First-principles data

ZrPtGa [P-62m]; r²SCAN; ΔHf -1.1 eV per atom
hexagonal WO3 [P6/mmm]; LAK (remark: doubtful: it includes the strain energy of another functional's geometry); ΔHf -2.4 eV per atom; vs measured: WO3 (P21/c): formation enthalpy -2.1839 eV/atom (298 K, yellow form)
ScU3Cu8Si8 [I4mm]; GGA-PBEsol; ΔHf -0.3 eV per atom
IrRh2Ni2Al5 [R3m]; BLYP (remark: doubtful: it includes the strain energy of another functional's geometry); ΔHf -0.8 eV per atom
Ra2ScSbO6 [Fm-3m]; GGA-PBEsol; ΔHf -2.7 eV per atom
Co3NiSe4S4 [C2/m]; rVV10; ΔHf -0.4 eV per atom
Ag2RhBr6 [P-31m], sheet, 1 layer; r²SCAN+D3(BJ); ΔHf -0.5 eV per atom
NaCl-type radium oxide; r²SCAN; ΔHf -2.6 eV per atom